According to rVV10, triclinic C₁₀H₁₂Sb₂O₄ (P1̄) has a mean electron mass of 1.75 m_e.
At the r2SCAN meta-GGA level, Cs2CuBrCl6 (I4/mmm) shows an energy of formation of -1.24 eV/atom.